{"compound": "calcium palladium gallium germanide (CaPdGaGe2)", "space_group": "I-4m2", "method": "r²SCAN", "n(Pd 4d) per atom summed over filled states": 9.4, "band center ε_4d − E_F of occupied Pd states [eV]": -3.55, "n(Ga 4s) per atom summed over filled states": 1.1, "band center ε_4s − E_F of occupied Ga states [eV]": -7.42, "n(Ga 4p) per atom summed over filled states": 2.2, "band center ε_4p − E_F of occupied Ga states [eV]": -4.71}
{"compound": "intermetallic LaMgZn", "space_group": "Pmma", "method": "r²SCAN", "n(La 5d) per atom summed over filled states": 3.0, "band center ε_5d − E_F of occupied La states [eV]": -1.57, "n(La 4f) per atom summed over filled states": 0.2, "band center ε_4f − E_F of occupied La states [eV]": -0.90, "n(Zn 3d) per atom summed over filled states": 9.9, "band center ε_3d − E_F of occupied Zn states [eV]": -7.26}
{"compound": "C16H15NO", "space_group": "P1", "method": "r2SCAN+rVV10", "n(N 2p) per atom summed over filled states": 3.3, "centroid of the occupied N 2p PDOS (E_VBM = 0) [eV]": -4.98}
{"compound": "Mg2Au4ZnAl", "space_group": "R-3m", "method": "r²SCAN", "n(Au 5d) per atom summed over filled states": 9.8, "band center ε_5d − E_F of occupied Au states [eV]": -5.34, "n(Zn 3d) per atom summed over filled states": 10, "band center ε_3d − E_F of occupied Zn states [eV]": -7.82, "n(Al 3p) per atom summed over filled states": 2.9, "band center ε_3p − E_F of occupied Al states [eV]": -4.17}
{"compound": "SrTeS3", "space_group": "Pnma", "method": "r2SCAN+rVV10", "n(Te 5s) per atom summed over filled states": 1.8, "centroid of the occupied Te 5s PDOS (E_VBM = 0) [eV]": -11.72, "n(Te 5p) per atom summed over filled states": 3.2, "n(S 3p) per atom summed over filled states": 4.8, "centroid of the occupied S 3p PDOS (E_VBM = 0) [eV]": -2.19}
{"compound": "Na5CoO2Te", "space_group": "P4/mmm", "method": "r²SCAN", "n(Te 5p) per atom summed over filled states": 5.3, "centroid of the occupied Te 5p PDOS (E_VBM = 0) [eV]": -2.15}
{"compound": "thallium silver barium bromide (Tl2AgBaBr5)", "space_group": "Cmc21", "method": "r2SCAN+rVV10", "n(Tl 6s) per atom summed over filled states": 1.9, "centroid of the occupied Tl 6s PDOS (E_VBM = 0) [eV]": -3.66, "n(Tl 6p) per atom summed over filled states": 0.9, "n(Ag 4d) per atom summed over filled states": 9.9, "centroid of the occupied Ag 4d PDOS (E_VBM = 0) [eV]": -2.27, "n(Ba 5p) per atom summed over filled states": 6.0}
{"compound": "YbNiIr", "space_group": "Imma", "method": "r²SCAN", "n(Ir 5d) per atom summed over filled states": 8.0, "band center ε_5d − E_F of occupied Ir states [eV]": -2.96}
{"compound": "Y8P3NSe3", "space_group": "R-3m", "method": "r²SCAN", "n(Y 4d) per atom summed over filled states": 1.9, "band center ε_4d − E_F of occupied Y states [eV]": -2.94, "n(P 3p) per atom summed over filled states": 3.9, "band center ε_3p − E_F of occupied P states [eV]": -3.31, "n(N 2p) per atom summed over filled states": 4.2, "band center ε_2p − E_F of occupied N states [eV]": -3.69}
{"compound": "sodium cerium sulfide (NaCe3S6)", "space_group": "Cmc21", "method": "r²SCAN", "n(Ce 5d) per atom summed over filled states": 2.0, "n(Ce 4f) per atom summed over filled states": 1.0, "centroid of the occupied Ce 4f PDOS (E_VBM = 0) [eV]": -1.12, "n(S 3p) per atom summed over filled states": 4.6, "centroid of the occupied S 3p PDOS (E_VBM = 0) [eV]": -2.37}
{"compound": "C5H7Cl2N5O", "space_group": "Pnma", "method": "r2SCAN+rVV10", "n(N 2p) per atom summed over filled states": 3.5, "centroid of the occupied N 2p PDOS (E_VBM = 0) [eV]": -6.18, "n(Cl 3p) per atom summed over filled states": 5.7, "centroid of the occupied Cl 3p PDOS (E_VBM = 0) [eV]": -0.90}
{"compound": "cesium thallium aluminum fluoride (Cs2TlAlF6)", "space_group": "Fm-3m", "method": "r²SCAN", "n(Cs 5p) per atom summed over filled states": 5.9, "centroid of the occupied Cs 5p PDOS (E_VBM = 0) [eV]": -5.68, "n(Tl 6s) per atom summed over filled states": 1.8, "centroid of the occupied Tl 6s PDOS (E_VBM = 0) [eV]": -1.57, "n(Tl 6p) per atom summed over filled states": 0.5, "centroid of the occupied Tl 6p PDOS (E_VBM = 0) [eV]": -3.83}
{"compound": "KPbIF2", "space_group": "Cmcm", "method": "r²SCAN", "n(K 3p) per atom summed over filled states": 6.0, "centroid of the occupied K 3p PDOS (E_VBM = 0) [eV]": -12.00, "n(Pb 6s) per atom summed over filled states": 1.9, "centroid of the occupied Pb 6s PDOS (E_VBM = 0) [eV]": -5.92, "n(Pb 6p) per atom summed over filled states": 0.9, "centroid of the occupied Pb 6p PDOS (E_VBM = 0) [eV]": -3.38}
{"compound": "NaBaCrF6", "space_group": "P312", "method": "r2SCAN+U", "n(Ba 5p) per atom summed over filled states": 5.9, "centroid of the occupied Ba 5p PDOS (E_VBM = 0) [eV]": -10.53, "n(Cr 3d) per atom summed over filled states": 3.8, "centroid of the occupied Cr 3d PDOS (E_VBM = 0) [eV]": -1.96, "n(F 2p) per atom summed over filled states": 5.7, "centroid of the occupied F 2p PDOS (E_VBM = 0) [eV]": -3.41}
{"compound": "intermetallic Y4AgAl", "space_group": "P4/mmm", "method": "r²SCAN", "n(Y 4d) per atom summed over filled states": 2.1, "band center ε_4d − E_F of occupied Y states [eV]": -1.32, "n(Ag 4d) per atom summed over filled states": 9.7, "band center ε_4d − E_F of occupied Ag states [eV]": -5.19, "n(Al 3p) per atom summed over filled states": 2.3, "band center ε_3p − E_F of occupied Al states [eV]": -1.84}
{"compound": "Ta2WTe6", "space_group": "C2/m", "method": "r2SCAN+rVV10", "n(Te 5p) per atom summed over filled states": 4.2, "band center ε_5p − E_F of occupied Te states [eV]": -3.19}
{"compound": "palladium copper silicide (PdCuSi)", "space_group": "P4/nmm", "method": "r²SCAN", "n(Pd 4d) per atom summed over filled states": 9.3, "band center ε_4d − E_F of occupied Pd states [eV]": -4.25, "n(Cu 3d) per atom summed over filled states": 9.7, "band center ε_3d − E_F of occupied Cu states [eV]": -4.18, "n(Si 3p) per atom summed over filled states": 3.1, "band center ε_3p − E_F of occupied Si states [eV]": -4.68}
{"compound": "C15H19ClN2OS", "space_group": "P-1", "method": "r2SCAN+rVV10", "n(C 2p) per atom summed over filled states": 2.8, "centroid of the occupied C 2p PDOS (E_VBM = 0) [eV]": -5.08, "n(H 1s) per atom summed over filled states": 0.7, "centroid of the occupied H 1s PDOS (E_VBM = 0) [eV]": -5.38, "n(O 2p) per atom summed over filled states": 4.6, "centroid of the occupied O 2p PDOS (E_VBM = 0) [eV]": -3.39}
{"compound": "strontium gallium aluminum telluride (Sr2GaAlTe5)", "space_group": "Cmc21", "method": "r2SCAN+rVV10", "n(Te 5p) per atom summed over filled states": 4.7, "centroid of the occupied Te 5p PDOS (E_VBM = 0) [eV]": -2.06}
{"compound": "intermetallic FeCo4Pt5", "space_group": "Pmmm", "method": "r²SCAN", "n(Fe 3d) per atom summed over filled states": 6.5, "band center ε_3d − E_F of occupied Fe states [eV]": -3.54, "n(Co 3d) per atom summed over filled states": 7.6, "band center ε_3d − E_F of occupied Co states [eV]": -2.72, "n(Pt 5d) per atom summed over filled states": 9.0, "band center ε_5d − E_F of occupied Pt states [eV]": -3.81}
{"compound": "gold zirconium nitride (AuZr6N4)", "space_group": "Cmcm", "method": "r²SCAN", "n(Au 5d) per atom summed over filled states": 9.4, "band center ε_5d − E_F of occupied Au states [eV]": -5.61, "n(Zr 4d) per atom summed over filled states": 2.7, "band center ε_4d − E_F of occupied Zr states [eV]": -3.16, "n(N 2p) per atom summed over filled states": 4.1, "band center ε_2p − E_F of occupied N states [eV]": -5.11}
{"compound": "intermetallic Mg4Au5Sn", "space_group": "P4/mmm", "method": "r²SCAN", "n(Au 5d) per atom summed over filled states": 9.8, "band center ε_5d − E_F of occupied Au states [eV]": -5.03, "n(Sn 5s) per atom summed over filled states": 1.8, "band center ε_5s − E_F of occupied Sn states [eV]": -6.85, "n(Sn 5p) per atom summed over filled states": 2.8, "band center ε_5p − E_F of occupied Sn states [eV]": -3.88}
{"compound": "Hf3PdPt2Zn2Al", "space_group": "Amm2", "method": "r²SCAN", "n(Hf 5d) per atom summed over filled states": 3.1, "band center ε_5d − E_F of occupied Hf states [eV]": -2.80, "n(Pd 4d) per atom summed over filled states": 9.3, "band center ε_4d − E_F of occupied Pd states [eV]": -3.85, "n(Pt 5d) per atom summed over filled states": 8.9, "band center ε_5d − E_F of occupied Pt states [eV]": -4.33}
{"compound": "intermetallic Ba4Ag5Au2", "space_group": "P2/m", "method": "r²SCAN", "n(Ba 5p) per atom summed over filled states": 6.0, "band center ε_5p − E_F of occupied Ba states [eV]": -14.23, "n(Ag 4d) per atom summed over filled states": 9.9, "band center ε_4d − E_F of occupied Ag states [eV]": -4.87, "n(Au 5d) per atom summed over filled states": 9.8, "band center ε_5d − E_F of occupied Au states [eV]": -4.61}